Computed values

Compound & Space group & Case & Functional & Work function [eV] & lab value \\
\hline
Hf2Nb2Mn6GaAl & P-3m1 & (11-20) surface & r²SCAN & 3.95 & - \\
paramontroseite VO2 & - & (101)-oriented surface & r²SCAN & 6.04 & VO2 (P21/c): work function 4.81 eV \\
ordered CoGe0.5Si0.5 & P21 & (20-1)-oriented surface, non-spin-polarized & r²SCAN & 4.81 & - \\
MgTi4Mn2 & R-3m & (01-15)-oriented surface & r²SCAN & 3.51 & - \\
Nb2WCoB3 & Cmcm & (041)-oriented surface & r²SCAN & 4.22 & - \\
Ni5SiB2 & I4/mcm & (001)-oriented surface, non-spin-polarized & r²SCAN & 4.97 & - \\
HfMn3Co3Ni & R-3m & (01-12)-oriented surface & r²SCAN & 4.09 & - \\
Heusler Fe2VGa & - & (331)-oriented surface & r²SCAN & 4.26 & - \\
LaMnSiB3 & I4/mmm & (114)-oriented surface & r²SCAN & 3.80 & - \\
SmGdCrNiSi4 & Pmmn & (010)-oriented surface & r²SCAN & 4.00 & - \\
Ni4Pd & I4/mmm & (103)-oriented surface & r2SCAN+rVV10 & 4.65 & - \\
TaCo6Ni & P4/mmm & (113)-oriented surface & r²SCAN & 4.66 & - \\